Computed values

At the MS-B86bl level, CaCdPH (R-3m) (on the lattice of CaZnPH) shows a hole mass (harmonic mean over directions) of 0.248 m_e.

According to r²SCAN+D3(BJ), C20H12I2N4O4 (Cc) has a hole mass (harmonic mean over directions) of 1.391 m_e.

At the rev-vdW-DF2 level, Hf3Zr2SSe9 (P3m1) (remark: doubtful: the gap is so narrow that the bands may be inverted) shows a hole mass (harmonic mean over directions) of 0.249 m_e.

At the mBEEF level, C46H54Si2 (P-1) (remark: doubtful) shows a hole mass (harmonic mean over directions) of 2.440 m_e.